Computed values

1. trigonal Br6 Ir1 K1 Li1 in P-31c: r2SCAN+rVV10 calculated band gap with spin-orbit coupling 0.21 eV
2. tetragonal ordered Cu2Cd0.5Zn0.5SnS4 in P-42m: GW (G0W0@r2SCAN) calculated band gap with spin-orbit coupling 0.89 eV
3. monoclinic Ir1 K5 O6 in C2/m: DFT (r2SCAN) calculated band gap with spin-orbit coupling 0.26 eV
4. monoclinic vanadium dioxide in C2/m: GW (G0W0@r2SCAN) calculated band gap with spin-orbit coupling 0.56 eV [experiment: VO2 (phase not stated): optical gap = 0.6 eV (threshold of d-d transitions, semiconducting phase, optical absorption)]
5. monoclinic Bi1 Na3 Pm2 Te6 in C2/m: r2SCAN+rVV10 (remark: 4f levels left out) calculated band gap with spin-orbit coupling 1.44 eV, calculated least direct gap with spin-orbit coupling 1.51 eV
6. orthorhombic Br2 Cl1 In1 Sn1 in Imm2: r2SCAN+rVV10 calculated band gap with spin-orbit coupling 0.77 eV, calculated least direct gap with spin-orbit coupling 0.80 eV
7. CsPbHoBr6 in P312: hybrid DFT (HSE06) (remark: 4f levels left out) calculated band gap with spin-orbit coupling 3.94 eV, calculated least direct gap with spin-orbit coupling 3.94 eV
8. triclinic Cl8 Na1 Pu1 Sn2 in P-1: r2SCAN+rVV10 calculated band gap with spin-orbit coupling 0.93 eV